Computed values

1. silicon (100)-(2×1) surface in which every dimer carries one OH group and one hydrogen atom (OH always on the same side of the row), reaction Si-H* + Ru(tmm)(CO)3 → Si-Ru(CO)3(tmm·H)* (Ru(tmm)(CO)3 = tricarbonyl(trimethylenemethane)ruthenium) at a full inhibitor layer of (dimethylamino)trimethylsilane (bound by SiMe3(NMe2) + H* → SiC3H9* + C2H7N; 3.4 per nm²), less one molecule per cell,, 1.18 nm² supercell: optB88-vdW//r2SCAN+rVV10 (remark: not checked against measurements; its electronic state is in doubt) transition-state energy (relative to the separated reactants) 2.01 eV, activation barrier (from the adsorbed state) 2.98 eV, shift of the transition-state energy by the inhibitor (inhibited less uninhibited surface, each at its best site) 1.01 eV
2. clean Ru(0001), reaction [C11H26NSi]* + Hf(NMe2)4 → NMe2* + [C11H26NSi]Hf(NMe2)3* (Hf(NMe2)4 = tetrakis(dimethylamido)hafnium) at a full inhibitor layer of (dimethylamino)dimethyl(octyl)silane (bound by SiMe2(nOct)(NMe2) → SiC12H28N* + ½ H2; 1.9 per nm²), less one molecule per cell,, 1.57 nm² supercell: r2SCAN+rVV10 (remark: not checked against measurements; from a constrained structure, not a true saddle; the reference layer relaxed to a lower form) transition-state energy (relative to the separated reactants) 1.44 eV, activation barrier (from the adsorbed state) 2.67 eV